{"compound": "rhombohedral KNbO3", "space_group": "R3m", "system": "W substituting for Nb, 25% W", "method": "DFT (PBEsol)", "remark": "doubtful", "net spin magnetic moment per cell [Bohr magnetons]": 0.170, "maximum atom-resolved spin moment [Bohr magnetons]": 0.041}